Calculated properties

Formula & System & Theory & Remark & Incorporation energy per Dy dopant from C-type Dy$_2$O$_3$, with monoclinic HfO$_2$ as by-product [eV per Dy] & Change in vacuum-level offset upon doping (face nearer the dopants minus far face) [eV] \\
\hline
m-Hf$_{0.5}$Zr$_{0.5}$O$_2$ ($\bar{1}$11) slab in vacuum (P21/c, 6 cation layers) & Hf and Zr in alternate planes, bare, doped with 2 Dy for Hf and 1 O vacancy per 44 Å² cell, dopants in the second cation layer & PBEsol on r2SCAN+rVV10 geometries & not checked against measurements; includes a move of the O vacancy to the surface & 0.170 & -0.37 \\